DFT results

Within r²SCAN+rVV10, a 2D sheet of MgP2SnS6 in C2 (2-layer-thick film) is found to have a mean nearest-neighbour (NN) spacing of 2.176 Å, an out-of-plane distance between the outermost atoms of 9.937 Å and an average spacing between adjacent layers of 6.571 Å.
Within GGA-PBEsol, the wurtzite magnesium selenide (11-20) surface (slab thickness = 4.2 Å) is found to have a mean nearest-neighbour (NN) spacing of 2.504 Å, a slab thickness between the outermost nuclei of 2.450 Å and a min. internuclear distance of 2.504 Å.
the CoPdGe2 (100) surface in P2_1 (slab thickness = 4.8 Å) was studied in GGA-PBEsol, where its mean nearest-neighbour (NN) spacing equals 2.380 Å, its slab thickness between the outermost nuclei equals 2.903 Å and its min. internuclear distance equals 2.373 Å.
Within GGA-PBE, the t-tellurium (0001) surface (slab thickness = 8.0 Å) is found to have a mean nearest-neighbour (NN) spacing of 2.761 Å, a slab thickness between the outermost nuclei of 5.155 Å and a min. internuclear distance of 2.761 Å.
Within DFT-LDA, the (100) surface of TiTaSi4 in Pmma (5.3 Å film) is found to have a mean nearest-neighbour (NN) spacing of 2.464 Å, a slab thickness between the outermost nuclei of 3.875 Å and a min. internuclear distance of 2.335 Å.
the InBNP (11-20) surface in P3m1 (slab thickness = 10.1 Å) was studied in GGA-PBE, where its mean nearest-neighbour (NN) spacing equals 1.778 Å, its slab thickness between the outermost nuclei equals 8.663 Å and its min. internuclear distance equals 1.391 Å.
A 2D sheet of ordered GeS0.5Se0.5 in P2_1/m (2-layer-thick film) was studied in rev-vdW-DF2, where its mean nearest-neighbour (NN) spacing equals 2.478 Å, its out-of-plane distance between the outermost atoms equals 7.754 Å and its average spacing between adjacent layers equals 5.211 Å.
Within GGA-PBE, the (010) surface of InGaAlP3 in Cm (8.0 Å film) is found to have a mean nearest-neighbour (NN) spacing of 2.389 Å, a slab thickness between the outermost nuclei of 6.536 Å and a min. internuclear distance of 2.339 Å.
the MgAl2 (100) surface in Cmcm (slab thickness = 4.2 Å) was studied in GGA-PBE, where its mean nearest-neighbour (NN) spacing equals 2.879 Å, its slab thickness between the outermost nuclei equals 3.033 Å and its min. internuclear distance equals 2.850 Å.
The (010) surface of Ta2O5 in Cmmm (19.5 Å film) was studied in GGA-PBEsol, where its mean nearest-neighbour (NN) spacing equals 1.930 Å, its slab thickness between the outermost nuclei equals 17.52 Å and its min. internuclear distance equals 1.880 Å.
Within GGA-PBEsol, the half-Heusler yttrium platinum antimonide (110) surface (slab thickness = 13.9 Å) is found to have a mean nearest-neighbour (NN) spacing of 2.764 Å, a slab thickness between the outermost nuclei of 11.79 Å and a min. internuclear distance of 2.659 Å.
Within GGA-PBE, the ordered InP0.8As0.2 (11-20) surface in R3m (slab thickness = 4.2 Å) is found to have a mean nearest-neighbour (NN) spacing of 2.526 Å, a slab thickness between the outermost nuclei of 2.893 Å and a min. internuclear distance of 2.510 Å.
the W3Ge2Si4 (100) surface in C2/m (slab thickness = 4.0 Å) was studied in GGA-PBE, where its mean nearest-neighbour (NN) spacing equals 2.557 Å, its slab thickness between the outermost nuclei equals 2.810 Å and its min. internuclear distance equals 2.440 Å.
Within r²SCAN, the (110) surface of zinc-blende AlP in F-43m (15.5 Å film) is found to have a mean nearest-neighbour (NN) spacing of 2.346 Å, a slab thickness between the outermost nuclei of 13.88 Å and a min. internuclear distance of 2.309 Å.
Within GGA-PBE, the In3P2Sb (100) surface in Imm2 (slab thickness = 8.7 Å) is found to have a mean nearest-neighbour (NN) spacing of 2.609 Å, a slab thickness between the outermost nuclei of 7.565 Å and a min. internuclear distance of 2.547 Å.
Within GGA-PBE, the (010) surface of Ga2Al3 in C2/m (8.8 Å film) is found to have a mean nearest-neighbour (NN) spacing of 2.777 Å, a slab thickness between the outermost nuclei of 7.273 Å and a min. internuclear distance of 2.727 Å.
Within GGA-PBEsol, the NbPt2 (001) surface in Immm (slab thickness = 8.5 Å) is found to have a mean nearest-neighbour (NN) spacing of 2.757 Å, a slab thickness between the outermost nuclei of 6.881 Å and a min. internuclear distance of 2.751 Å.
the Na2LaLuS4 (010) surface in C2/m (slab thickness = 10.1 Å) was studied in GGA-PBE, where its mean nearest-neighbour (NN) spacing equals 2.716 Å, its slab thickness between the outermost nuclei equals 8.351 Å and its min. internuclear distance equals 2.535 Å.
Within PBE+D3(BJ), a 2D sheet of W2MoS3Se3 in Cm (2-layer-thick film) is found to have a mean nearest-neighbour (NN) spacing of 2.448 Å, an out-of-plane distance between the outermost atoms of 9.717 Å and an average spacing between adjacent layers of 6.287 Å.
Within GGA-PBE, the Hg2ZnS2Se (11-20) surface in P3m1 (slab thickness = 8.3 Å) is found to have a mean nearest-neighbour (NN) spacing of 2.451 Å, a slab thickness between the outermost nuclei of 7.141 Å and a min. internuclear distance of 2.316 Å.
A sheet of NbSe2 in P63/mmc (2 layers) was studied in PBE+D3(BJ), where its mean nearest-neighbour (NN) spacing equals 2.594 Å, its out-of-plane distance between the outermost atoms equals 9.706 Å and its average spacing between adjacent layers equals 6.334 Å.
Within GGA-PBEsol, the FeTi2S4 (001) surface in C2/m (slab thickness = 10.1 Å) is found to have a mean nearest-neighbour (NN) spacing of 2.269 Å, a slab thickness between the outermost nuclei of 9.554 Å and a min. internuclear distance of 2.214 Å.
Within GGA-PBE, the B3N2P (010) surface in Cm (slab thickness = 5.3 Å) is found to have a mean nearest-neighbour (NN) spacing of 1.464 Å, a slab thickness between the outermost nuclei of 4.388 Å and a min. internuclear distance of 1.286 Å.
the TiTaAl4 (010) surface in Amm2 (slab thickness = 5.8 Å) was studied in GGA-PBEsol, where its mean nearest-neighbour (NN) spacing equals 2.737 Å, its slab thickness between the outermost nuclei equals 4.109 Å and its min. internuclear distance equals 2.673 Å.